Computed values

near-interfacial nitrogen vacancy in the Si₂N₂O/Si(001) system, 1.4 Å from interface 1 in a-Si₂N₂O, coordinated by 3 Si by DFT-HSE06 (remark: one site in one model; this method missed its lab check) → Fermi contact coupling of 29Si at the atom carrying the most spin, charge state 0 -961.9 MHz
amorphous In-Ga-Zn-O (In:Ga:Zn = 1:3:2), Zn atom (with a share of the trapped electrons; neighbours O at 1.94 and 1.98 Å; nearest metal Ga at 2.43 Å; 1.22 Å from the defect) at an O vacancy with one H 3.9 Å away (charge -1; as H on metal; the missing O was bonded to 2 Ga and 1 Zn; the metals nearest to the vacant site are Zn at 1.2 Å, Ga at 1.8 Å, Ga at 2.2 Å, Zn at 3.1 Å and Zn at 3.6 Å) by r2SCAN ΔSCF (remark: not checked against measurements; a learned potential made the glass; metals trap two of the electrons, and in HSE06 such forms are almost never as stable as charge +1; includes a lasting rearrangement of the glass; without the cell's charged background, about 0.2 eV higher per unit of positive charge) → ΔE_B(Zn 2p) with respect to the pristine-film Zn average 0.38 eV
As at the Σ19 (116)[1-10] symmetric tilt grain boundary in bcc Mo, 1 solute atom per 0.61 nm² by RPBE (remark: the same calculation in r2SCAN missed its lab check) → minimum segregation energy over all sites, relative to a substitutional site in bulk Mo (negative if bound) -1.67 eV
α-cristobalite SiO2(101) with 4.9 single silanols per nm², reaction O-H* + VCl4 → O-VCl3* + HCl (first ligand exchange), 1.63 nm² cell by HSE06-D3(BJ)//r2SCAN+rVV10 with a CCSD(T) cluster correction (remark: r2SCAN+rVV10 missed its lab check on barriers) → activation barrier from the adsorbed state 0.73 eV, barrier for the back reaction of the adsorbed products 0.49 eV, energetic span of the reaction path, desorption included (largest rise from any state to a later one) 0.73 eV
polar orthorhombic (Pca21) Hf0.5Zr0.5O2 with Sn on 6.25% of the cation sites, clamped to the polar phase's (001) plane at +2% biaxial strain, in its own lowest orientation, one quasi-random Hf15Zr15Sn2O64 cell by DFT (LDA) (remark: not checked against measurements) → total energy relative to the ferroelectric orthorhombic (Pca2_1) film -11.7 meV per formula unit
TS1 for aqueous NH₃-assisted Ge–Si hydrolysis of the SiGe model cluster GeH(OH)₂-SiH₃, 3 further explicit waters, etchant at 1 mol/L, associative path; at this point: Ge-O forms and H transfer by ωB97M-V/SMD//B3LYP-D4 → WBI(Ge–Si_leaving) 0.94, intrinsic atomic orbital (IAO) charge on the Ge center 1.00 e, IAO partial charge of the leaving silicon atom 0.40 e, WBI(Ge–O, forming) 0.32
amorphous Ga-Zn oxide (Ga:Zn = 1:2), O atom (bonded to 1 Ga and 3 Zn; 3.82 Å from the defect) at an O vacancy holding one H (charge -1; as H on metal; the missing O was bonded to 2 Ga and 1 Zn; nearest metals Zn at 1.8 Å, Ga at 1.9 Å, Ga at 2.1 Å, Zn at 2.7 Å and Ga at 3.4 Å) by DFT-r2SCAN (remark: not checked against measurements; a learned potential made the glass; metals trap two of the electrons, and in HSE06 such forms are almost never as stable as charge +1; without the cell's charged background, about 0.2 eV higher per unit of positive charge; with the core hole its sign may differ) → initial-state ΔBE(O 1s) vs. the O mean in the defect-free film 0.28 eV, initial-state O 1s core-level binding energy shift relative to the same atom in the defect-free structure -0.15 eV
amorphous In-Ga-Zn-O (In:Ga:Zn = 5:1:3), O atom (bonded to 2 In and 2 Zn; 2.88 Å from the defect) at an O vacancy with one H 3.8 Å away (charge -1; as H on metal; the missing O was bonded to 1 Ga and 2 Zn; the metals nearest to the vacant site are In at 1.6 Å, In at 1.8 Å, Zn at 1.9 Å, Zn at 3.5 Å and In at 3.6 Å) by HSE06 on r2SCAN geometries (remark: such values missed their lab check; a learned potential made the glass; it may ionize in a larger cell; metals trap two of the electrons, and in HSE06 such forms are almost never as stable as charge +1) → oxygen-17 quadrupolar coupling C_Q 1.97 MHz
amorphous InGaZnO4 (cooled at 3 K/ps), Zn atom (bonded to 4 O; 3.89 Å from the defect) at an O vacancy holding one H (charge +1; as H on metal; the missing O was bonded to 2 In and 2 Zn; nearest metals Zn at 1.9 Å, In at 2.0 Å, Zn at 2.3 Å, In at 2.4 Å and Ga at 3.4 Å) by DFT-r2SCAN (remark: such values missed their lab check; a learned potential made the glass) → electric quadrupole interaction constant C_Q(⁶⁷Zn) -23.9 MHz, asymmetry parameter of the nuclear quadrupole interaction 0.47
C-type O₃Y₂, (Ge_Y + N_O) complex, charge +1, C1 symmetry, atom: the defect's N, with 1 Ge, 3 Y and 5 O as neighbours by DFT-r2SCAN → largest principal self-force constant with all other atoms frozen 19.1 eV/Å², on-site force constant along the intermediate principal axis (all other atoms fixed) 5.39 eV/Å², self-force constant along the softest principal axis with the rest of the lattice frozen 4.99 eV/Å²
gas-phase dissociative ionization e⁻ + BMe2Ph → BMePh + CH3⁺ + 2 e⁻ by CCSD(T)//ωB97X-D3(BJ) (remark: not checked against measurements) → thermodynamic threshold energy at 0 K 14.21 eV
Bi_i in amorphous Ta₇₅Si₂₅, optimized from starting points in the largest free-volume pockets, avg. over sites by DFT-r2SCAN (remark: a learned potential made the glass) → net atomic charge of Bi at its resting site from Bader analysis -0.82 e, volume enclosed by the zero-flux surfaces around Bi at its equilibrium site 23.0 Å3, magnetic moment of Bi at rest 0 Bohr magnetons, shortest interatomic distance from Bi after relaxation 2.72 angstrom
clean hexagonal La₂O₃(0001), ordered monolayer of the sulfonic acid C8H18O3S (R-SO3H → RSO3* + H*, R = octyl, H* on a surface anion), grafting density 2.99 molecules/nm², 2 per simulation cell by rev-vdW-DF2 (remark: this kind of calculation missed its lab check; such changes were mostly too negative; includes a rearrangement of the surface) → WF shift vs. uncoated substrate (flat-band vacuum-level step) -0.38 eV
BN in F-43m, Be on B's site next to a vacancy of N, charge +2, atom: B with 3 N at 1.46 to 1.47 Å, 1.9 Å from the defect by HSE06 ΔSCF on r2SCAN geometries (remark: such values missed their lab check, which had only other elements) → ΔE_B(B 1s) relative to the perfect crystal 2.05 eV
wurtzite AlN, (Ga_Al + Nᵢ) complex, charge +3, atom: N with 1 N at 1.14 Å and 1 Al at 2.30 Å, part of the defect by DFT-r2SCAN → ground-state partial charge on nitrogen from Bader analysis -0.15 e
amorphous In-Ga-Zn-O (In:Ga:Zn = 1:1:2), O atom (bonded to 1 In, 1 Ga and 2 Zn; 3.09 Å from the defect) at interstitial H (charge +1; as a hydroxyl; nearest metals Ga at 2.4 Å, Zn at 2.5 Å, Ga at 2.7 Å, Zn at 2.8 Å and In at 2.9 Å) by DFT-r2SCAN (remark: such values missed their lab check; a learned potential made the glass) → oxygen-17 quadrupolar coupling C_Q 3.01 MHz, asymmetry parameter of the nuclear quadrupole interaction 0.55
alpha-Al₂O₃, Ta_Al center, charge -1, spin 3/2, about C3 symmetry, nucleus: O with 4 Al at 1.85 to 2.00 Å, 3.23 Å from the atom with the most spin, mean of 3 alike by DFT-HSE06 → integrated p spin density inside the atomic PAW sphere 0.003 electrons
amorphous gallium-zinc oxide (1:1 Ga:Zn), O atom (bonded to 1 Ga and 2 Zn; 3.39 Å from the defect) at an O vacancy (charge 0; the missing O was bonded to 2 Ga and 1 Zn; nearest metals Ga at 1.5 Å, Ga at 1.7 Å, Ga at 3.5 Å, Ga at 3.6 Å and Zn at 3.6 Å) by DFT-r2SCAN (remark: not checked against measurements; a learned potential made the glass; includes a lasting rearrangement of the glass; with the core hole its sign may differ) → initial-state ΔBE(O 1s) vs. the O mean in the defect-free film -0.26 eV, initial-state O 1s core-level binding energy shift relative to the same atom in the defect-free structure 0.02 eV
(2×2)-O_hcp/Ru(0001) at θ_O = 0.25, surface Ru atom (bonded to H, O and 9 Ru; 1.1 Å below the adsorbate-free surface's top heavy atom; one of 2 alike) beside reacted SiH2(NHtBu)2 (split into C8H20N2Si (on O and Ru) and 2 × H (on Ru)), coverage = 0.57/nm2 by RPBE ΔSCF on r2SCAN+rVV10 geometries (remark: its lab check passed, but had no case like this; other products may be lower) → Ru 3d5/2 binding energy (referenced to the Fermi level, calibrated to one measured line) 279.95 eV, E_B(Ru 3d5/2) − E_B(substrate Ru 3d5/2) -0.05 eV
rutile GeO₂ in P4₂/mnm, no. 136, Moᵢ center by DFT-HSE06 (remark: this charge state isn't settled) → minimum Mo–O interatomic distance in charge state +6 1.75 angstrom, minimum Mo–O interatomic distance in charge state +5 1.75 angstrom, minimum Mo–O interatomic distance in charge state +4 1.82 angstrom, minimum Mo–O interatomic distance in charge state +3 1.89 angstrom, minimum Mo–O interatomic distance in charge state +2 1.95 angstrom
amorphous phase of Ni₅₄Al₃₆O₁₀, quenched from the melt by r2SCAN on PBEsol geometries (remark: its elements have begun to separate, so it may depend on the cell's size; a learned potential made the glass) → DOS(E_F) 0.54 states/(eV atom)
amorphous gallium-zinc oxide (2:1 Ga:Zn), Ga atom (bonded to 4 O; 3.52 Å from the defect) at interstitial H (charge +1; as a hydroxyl; nearest metals Ga at 2.5 Å, Zn at 2.6 Å, Ga at 3.2 Å, Zn at 3.3 Å and Ga at 3.3 Å) by DFT-r2SCAN (remark: such values missed their lab check; a learned potential made the glass; includes a lasting rearrangement of the glass) → nuclear quadrupole coupling constant C_Q of ⁷¹Ga 13.2 MHz, asymmetry parameter of the nuclear quadrupole interaction 0.10
short-circuited TiN(111)/Hf₀.₅Zr₀.₅O₂(001)/TiN(111) capacitor with a polar Pca2_1 film and Ti-terminated electrodes, 8 cation planes thick, ordered alloy, rock-salt TiN strained to fit the film, abrupt single-domain model, polarization counted from cubic fluorite, with 1/2 N added for each outermost cation at its top interface by TASK on r2SCAN+rVV10 geometries (remark: not checked against measurements; a band edge is near the Fermi level in r2SCAN+rVV10, so carriers may spill into the film; electrons in the film probably pin an interface's barrier; such voltages were far off in lab checks, mostly with the wrong sign) → internal bias voltage at zero displacement field (top minus bottom electron barrier height) 0.07 V
H₂O* → OH* + H* on Cp-precovered Rh(111) (1.9 Cp/nm²), supercell area of 1.57 nm² by RPBE//rev-vdW-DF2 → activation energy from the adsorbed reactant 1.02 eV, activation energy of the reverse reaction from the separately adsorbed products 0.75 eV, E_TS − E(gas-phase reactant) 0.91 eV
Ti in P6₃/mmc, no. 194, vacancy-assisted Li migration, Ti-site substitutional–vacancy pair, vacancy also on the Ti site by RPBE on r2SCAN geometries (remark: not checked against measurements; a structure wasn't relaxed in its final electronic state) → in-plane migration barrier, (001) plane 0.56 eV, upper limit on the migration energy for diffusion in all three dimensions 0.67 eV, energy of the highest solute–vacancy exchange transition state above the lowest-energy solute–vacancy pair 0.47 eV, solute–vacancy binding energy (positive = attractive) 0.10 eV
(0001) surface of β-Si₃N₄ bearing 6.0 NH₂ and 6.0 NH per square nanometer, band of the antisymmetric N-H stretch of weakly hydrogen-bonded NH2 bonded to Hf and Si (the higher in wavenumber of 2 such; one mode per cell) at the reacting site after the step N-HfCl2(NH2)* + NH3 → N-HfCl(NH2)2* + HCl (earlier: HfCl4 binds at N-H and loses Cl as HCl, then NH3 replaces the grafted group's Cl with NH2, releasing HCl), 1.5 nm² surface cell by DFT-PBEsol (remark: not checked against measurements; the product may have lower forms) → absolute IR intensity A per cell (E-field perpendicular to the surface) 10 km/mol
RhSi in Pnma, Li migration by the vacancy mechanism, on Si's site, paired with a vacancy of Si, axes b < a < c by DFT-r2SCAN → Bader charge on Li in the most stable configuration 0.84 e, local magnetic moment on Li in the most stable configuration 0 Bohr magnetons, ground-state relaxation volume -4.9 Å3, shortest Li-Rh distance in the lowest-energy state 2.45 angstrom, shortest Li-Si distance in the lowest-energy state 2.61 angstrom
RuO4 adsorbed on Ru/Si-terminated CsCl-type RuSi(110) precovered with 4.1 N(CH3)2 per nm², supercell area of 0.97 nm² by rev-vdW-DF2 (remark: the surface itself rearranges; the layer rearranges into a higher form than its reference, and a lower one may exist; an adsorbed state may be short-lived) → net QTAIM charge on the adsorbate -3.93 e, change in work function due to adsorption 0.75 eV, highest harmonic vibrational frequency of the adsorbate 664 1/cm
CNTi₂ in I4₁/amd, no. 141, vacancy-assisted Bi migration, alloy with ordered site occupancy, diffusing atom at a Ti lattice site, forming a pair with a missing Ti atom by RPBE on r2SCAN geometries (remark: the same calculation in r2SCAN missed its lab check) → Q at fixed vacancy concentration 3.55 eV
Co in Fm-3m, no. 225, pair of carbon interstitials, 108-site supercell, pair separation 3.72 Å, 1 common host neighbor, each C coordinated by 6 Co by RPBE on rescaled r2SCAN geometries (remark: not checked against measurements) → binding energy E_b (positive values indicate an attractive interaction) -0.106 eV
Ge(111):H (1 H per top Ge), etch step (*Ge)GeH2Cl + HF(g) → *GeH + GeH2ClF(g) (HF breaking the last Ge-Ge back bond), cell area 1.25 nm² by r2SCAN+rVV10 (remark: its k-points omit Γ, so the gap may be too wide) → energy of the highest occupied state of the initial slab, referenced to vacuum -4.93 eV, slab conduction band minimum (CBM) including surface states, relative to vacuum, before reaction -3.44 eV, vacuum-aligned highest occupied level of the product slab, free of gaseous products -4.69 eV
gaseous SiEt(NMe2), name: (dimethylamido)(ethyl)silicon by binary-encounter-Bethe (BEB) theory on Hartree-Fock orbitals with an ωB97M-V threshold (remark: this method missed its lab check) → maximum total ionisation cross section by electron impact 16.8 Å²